Calculated properties

| Formula | Theory | Remark | Electron barrier [eV] | Hole barrier [eV] |
|---|---|---|---|---|
| Sc₀.₉Zr₀.₁O₁.₅₅–Si interface | r²SCAN with hybrid band edges | a learned potential made the glass; this method failed its lab check | 1.635 | 3.072 |